First-principles data

AM05 gives trigonal BaPbAu$_{2}$As$_{2}$ (P-3m1) a density of states within about 0.2 eV of the Fermi level of 0.119 states/eV per atom.

TM gives tetragonal Pt$_{4}$Zn$_{3}$Al (I4/mmm) a density of states within about 0.2 eV of the Fermi level of 0.215 states/eV per atom.

GGA-PBEsol predicts that orthorhombic V$_{6}$Ni$_{3}$Pt (Amm2) (at a pressure of 8 GPa) has a density of states within about 0.2 eV of the Fermi level of 0.940 states/eV per atom.

vdW-DF-C09 predicts that trigonal Sn$_{3}$S$_{2}$Te$_{4}$ (P3m1) has a density of states within about 0.2 eV of the Fermi level of 0.411 states/eV per atom.

rMS-RPBEl predicts that In2Li2SrP2 (R-3m) (on the lattice of Na2Li2SrP2) has a density of states within about 0.2 eV of the Fermi level of 0.348 states/eV per atom.

GGA-PBEsol predicts that tetragonal CoPt$_{2}$ (I4/mmm) ((001) biaxial strain, ε$_{∥}$ = +2%, ε$_{⊥}$ = 0) has a density of states within about 0.2 eV of the Fermi level of 0.965 states/eV per atom, a mean Fermi velocity of 4.158 10⁵ m/s, a spin polarisation near the Fermi level of -52.24 %, a largest spin moment on one atom of 1.985 μB and a mean in-plane stress, positive in tension of 10.90 GPa.

r2SCAN+rVV10 gives MoRhNi2 (P4/mmm) a density of states within about 0.2 eV of the Fermi level of 0.834 states/eV per atom, a mean Fermi velocity of 3.014 10⁵ m/s, a spin polarisation near the Fermi level of 41.77 % and a largest spin moment on one atom of 0.617 μB.

vdW-DF-cx gives tetragonal Fe$_{3}$Al (I4/mmm) a density of states within about 0.2 eV of the Fermi level of 0.906 states/eV per atom, a spin polarisation near the Fermi level of -39.57 % and a largest spin moment on one atom of 2.332 μB. As measured, Fe3Al (bcc, CsCl superlattice) has an ordered moment of 1.46 μB (for Fe, Fe I site).

GGA-PBEsol gives cubic Y$_{3}$Tl (Pm-3m) (-1.5% equibiaxial strain in (111)) a density of states within about 0.2 eV of the Fermi level of 1.385 states/eV per atom, a mean Fermi velocity of 2.402 10⁵ m/s, an energy relative to the unstrained cell of 4.165 meV/atom and a mean in-plane stress, positive in tension of -1.712 GPa.

TM predicts that Ti2Nb3Ru5 (P4/mmm) has a density of states within about 0.2 eV of the Fermi level of 0.916 states/eV per atom.

HSE predicts that orthorhombic Ru$_{3}$Ga$_{2}$B$_{2}$ (Cmmm) (+2.4% axial strain in the [001] direction) has a density of states within about 0.2 eV of the Fermi level of 0.288 states/eV per atom, an energy relative to the unstrained cell of 6.707 meV/atom and a uniaxial stress, positive in tension of 7.977 GPa.

MS0 gives monoclinic In$_{3}$S$_{4}$ (C2/m) a density of states within about 0.2 eV of the Fermi level of 0.161 states/eV per atom.

vdW-DF3-opt1 predicts that trigonal HgAsP (P3m1) has a density of states within about 0.2 eV of the Fermi level of 0.064 states/eV per atom, a shear modulus (Hill average) of 11.27 GPa, a Young's modulus (Hill average) of 29.03 GPa, an elastic constant C11 of 90.43 GPa, an elastic constant C12 of 19.96 GPa and an elastic constant C13 of 14.61 GPa.

SG4 predicts that hexagonal Sc$_{2}$InTe (P6$_{3}$/mmc) has a density of states within about 0.2 eV of the Fermi level of 0.662 states/eV per atom.

r²SCAN gives tetragonal FeV$_{2}$Si$_{2}$ (P4/mbm) a density of states within about 0.2 eV of the Fermi level of 0.786 states/eV per atom, a spin polarisation near the Fermi level of 17.41 % and a largest spin moment on one atom of 2.260 μB.

GGA-PBEsol predicts that DyRuNi (Imma) (-2.4% biaxial strain in the (100) plane) (remark: doubtful: the cells may be in different spin or electronic states, so their differences needn't come from the stated change) has a density of states within about 0.2 eV of the Fermi level of 2.753 states/eV per atom, a spin polarisation near the Fermi level of -71.89 %, a largest spin moment on one atom of 4.717 μB and an energy relative to the unstrained cell of 15.53 meV/atom.